Computed values

Crystal  Symmetry  Case  Theory  θ_D from elastic constants [K]
NbCuAl  Imma  on the lattice of ZrCuAl  HSE06  430.1
YGeSi  Cmcm  -  HSE06  393.3
Hg2NCl  P63/mmc  -  PBEsol  133.6
orthorhombic Al2STe2  Imm2  -  BLYP  206.7